Q: What does r²SCAN give for a (010)-oriented surface of SnCsFBr₂ in P2₁/m, monoclinic (6.6 Å film) (remark: doubtful: the cells may differ in a second way, such as a distortion that only some of them made, so their differences needn't come from the stated change)?
A: The electron affinity χ is 2.26 eV.

Q: What does r²SCAN+SOC give for a (101)-oriented surface of SnInHf₄ in P4/mcc, tetragonal (8.6 Å film)?
A: The electron work function is 3.84 eV.

Task: estimate the r²SCAN result for a Nb atom occupying a Sc lattice site in Ir₃RuSc₄ in I4/mmm, tetragonal (1 in 16) (remark: doubtful).
Answer: substitution energy E_sub 0.81 eV

Task: estimate the r²SCAN result for a (11-20)-oriented surface of SnVO₂ in R-3m, rhombohedral (4.6 Å film).
Answer: electron work function 3.88 eV

Task: estimate the SevenNet-0 (machine-learned potential) result for La3Ni7Cu2 in C2/m.
Answer: formation energy per atom -0.32 eV/atom

Task: estimate the HSE result for a (11-20)-oriented surface of zeta-V₄C₃ (5.8 Å film) (remark: doubtful: it includes the strain energy of another functional's geometry).
Answer: E_surf 3.48 J m-2

Task: estimate the SCAN result for NbTl₂RbSe₄ in I-42m, tetragonal.
Answer: calculated VBM–CBM gap 2.26 eV

Task: estimate the mBEEF result for AlAg₃ in C2/c, monoclinic.
Answer: average DOS within approximately ±0.4 eV of the Fermi level 0.276 states/eV per atom

Q: What does GW (G0W0@PBE) give for Ag₄B₄TeSSe₆ in P1, triclinic?
A: The optical absorption threshold at 10 per micron is 2.985 eV, the R(589 nm) is 26.47 %, the n(589 nm) is 3.120, the extinction coefficient at 589 nm is 0.001, the n(193 nm) is 2.126 and the extinction coefficient at 193 nm is 1.980.

Task: estimate the r²SCAN result for Ni₁₅SiAl₁₆ in Fm-3m, cubic.
Answer: average DOS within approximately ±0.4 eV of the Fermi level 0.358 states/eV per atom

Task: estimate the HSE06+D3 result for a nanosheet of Re₂STe₃ in P-1, triclinic (2 layers).
Answer: IP 5.16 eV

Q: What does SCAN+rVV10 give for a (100)-oriented surface of Rh₂CaSi₂ in I4/mmm, tetragonal (6.1 Å film) (remark: doubtful: it includes the strain energy of another functional's geometry)?
A: The E_surf is 2.00 J m-2.

Q: What does HSE12s give for the (100) surface of NbPt6Ni2 in C2/m (22.0 Å film)?
A: The calculated VBM–CBM gap is 0.00 eV.

Q: What does SCAN+rVV10 give for a thin (10-10)-oriented layer of baria (about 8 Å thick)?
A: The IP is 2.93 eV.

Q: What does GGA-PBEsol give for a Cr atom occupying a vanadium lattice site in A15 AuV₃ in Pm-3n, cubic (1 in 24) (remark: doubtful)?
A: The total magnetization of the cell is 4.888 μB.

Task: estimate the LAK result for a neutral Ti monovacancy (site 1 of 2) in Mo₅VTi₂N₄ in Pmm2, orthorhombic (24-atom cell).
Answer: average DOS within approximately ±0.4 eV of the Fermi level 0.531 states/eV per atom

Q: What does r²SCAN give for vanadium(II) selenide in Pnma, orthorhombic?
A: The R(589 nm) is 46.90 %, the n(589 nm) is 3.370, the n(193 nm) is 1.743 and the extinction coefficient at 193 nm is 2.276.

Q: What does r²SCAN give for a (111)-oriented surface of tricopper silicide in Pm-3m, cubic (8.3 Å film)?
A: The E_surf is 1.21 J m-2.

Task: estimate the r²SCAN+SOC result for a neutral Nb monovacancy in NbTi₄C₃N₂ in R-3m, rhombohedral (40-atom cell, from the pure elements) (remark: doubtful: it includes the strain energy of another functional's geometry).
Answer: formation energy E_f 5.73 eV

Task: estimate the LDA result for a S atom occupying a N lattice site in TaTi₃N in Pm-3m, cubic (1 in 8) (remark: doubtful: it includes the strain energy of another functional's geometry).
Answer: substitution energy E_sub 2.87 eV

Task: estimate the r²SCAN result for a (001)-oriented surface of In₄IrCa in Pmma, orthorhombic (14.9 Å film) (remark: doubtful).
Answer: average DOS within approximately ±0.2 eV of the Fermi level 0.484 states/eV per atom

Task: estimate the HSE06+D3(BJ) result for a sheet of BSe in R-3m (4 layers).
Answer: calculated VBM–CBM gap 2.88 eV

Task: estimate the rMGGAC result for lithium tetraselenophosphate in I-42m, tetragonal.
Answer: median ħω of optical transitions 7.493 eV

Q: What does HSE give for a Ge atom occupying a W lattice site in tetragonal barium tungsten oxide (25% Ge)?
A: The calculated width of the largest electronic gap close to E_F is 4.006 eV, the calculated E_gap (HOMO-LUMO) is 1.799 eV, the total magnetization of the cell is 2 μB and the largest local magnetic moment (spin contribution) is 0.664 μB.